| Formula | System | Method | Remark | Result |
|---|---|---|---|---|
| amorphous SiO$_2$ bearing 4.1 silicon-bound CH$_3$ groups per square nanometer | surface O atom (bonded to Si, and to O of the adsorbate; 1.5 Å below the adsorbate-free surface's top heavy atom) beside adsorbed atomic O, surface concentration Γ = 0.69 nm⁻² | r2SCAN ΔSCF on r2SCAN+rVV10 geometries | its lab check passed, but had no case like this; one small patch, and a learned potential made the glass; at best metastable, as a reacted form is lower; a bond of the surface opens; less sure, as electrons probably drifted into a level that the hole pulls down | BE(O 1s) relative to E$_{vac}$ of the surface prior to adsorption (single-line experimental calibration) 538.07 eV; O 1s BE shift from the substrate signal 0.74 eV; screening component of the substrate-referenced oxygen 1s binding-energy shift -0.42 eV |
| TaN(001)/a-SiO$_2$/TaN(001) stack with 4.0 extra O atoms per nm² | O atom (bonded to 2 Si at 1.59 to 1.61 Å with an angle of 144°; 4.7 Å into the amorphous SiO2 from the electrode's outer plane) in a stack | LAK ΔSCF on r2SCAN geometries | atoms' shifts narrowly missed their lab check; one small model of the interface; the oxide's binding energies are probably too high | O 1s binding energy relative to the Fermi level, calibrated to one measured line 532.50 eV |
| fluorinated wurtzite ZnO(10-10), with 11.9 F per nm² | O atom (in ClMoO2; bonded to Mo, and to Zn of the surface) of reacted MoO2Cl2 (split into ClMoO2 (on F, O and Zn) and Cl (on Zn)), surface concentration Γ = 0.75 nm⁻² | r2SCAN ΔSCF on r2SCAN+rVV10 geometries | its lab check passed, but had no case like this; the surface is metastable, as it has a lower form; other products may be lower; less sure, as electrons probably drifted into a level that the hole pulls down | BE(O 1s) relative to E$_{vac}$ of the surface prior to adsorption (single-line experimental calibration) 537.83 eV; O 1s BE shift from the substrate signal 0.66 eV; screening component of the substrate-referenced oxygen 1s binding-energy shift 0.02 eV |
| a-Al$_2$O$_3$ (7.2 OH/nm²) | surface O atom (bonded to 2 H and Al; donating an H bond to Br; 0.1 Å below the adsorbate-free surface's top heavy atom) beside reacted HBr (split into Br (with no bond to the surface) and H (on O)), surface concentration Γ = 0.90 nm⁻² | PBEsol ΔSCF on r2SCAN+rVV10 geometries | its lab check passed, but had no case like this; one small patch, and a learned potential made the glass; the surface is metastable, as it has a lower form; other products may be lower | BE(O 1s) relative to E$_{vac}$ of the surface prior to adsorption (single-line experimental calibration) 539.32 eV; O 1s BE shift from the substrate signal 3.28 eV |